r2SCAN+D3(BJ) run on Al2SeS, 2D sheet, bilayer, parallel stacking, Se above a hollow site finished: electron affinity = 3.96 eV
r²SCAN run on tungsten diselenide, 2D sheet finished: electron affinity = 3.55 eV